[r2SCAN+U] rhombohedral CuCo3O4 [R-3m]: ρ = 5.75 g/cm³, energy above the lowest-energy combination of other phases = 73 meV per atom
[r2SCAN] tetragonal YCr [P4/nmm]: net magnetization = 0.12 μ_B/atom
[r2SCAN] cubic Mn2Al3 [P4132], (111) face: surface formation energy = 1.50 J m⁻²
[HSE06] Ge2SiO6 [P42/mnm]: calculated minimum direct energy gap = 4.82 eV, ρ = 5.68 g/cm³, energy above the lowest-energy combination of other phases = 74 meV per atom
[r2SCAN] Sr6Ge [P-62m] (remark: the magnetic order is undecided): net magnetization = 0.27 μ_B/atom
[r2SCAN] Ni6Ir [Cmcm]: ρ = 11.58 g/cm³, energy above the lowest-energy combination of other phases = 31 meV per atom, cohesive energy per atom = 4.98 eV/atom, electronic DOS g(E_F) = 1.21 per eV per atom
[r2SCAN] Sc2Re [Pm]: heat of formation = -0.15 eV/atom
[r2SCAN] monoclinic PdNbO4 [P2/c]: maximum local moment m_max = 0.54 Bohr magnetons, magnetic polarization J = 0.00 T, energy by which FM order is favored over the best competing order = -6 meV per magnetic atom